1. orthorhombic Ti6Pd5Ge in #65: DFT-r2SCAN closest Ti–Ge contact distance 2.77 angstrom, closest Ti–Pd contact distance 2.77 angstrom
2. orthorhombic PHS2 in #33: r2SCAN+rVV10 closest H–S contact distance 1.35 angstrom, closest P–S contact distance 2.13 angstrom